## Bi4STe5 (Cm), +0.75% shear strain between [010] and [001]
DFT (LDA) results
calculated direct gap Eg,dir: 0.419 eV

## MoReGaC (P-3m1), on the lattice of MoMnGaC
HISS results
calculated energy band gap: 0.00 eV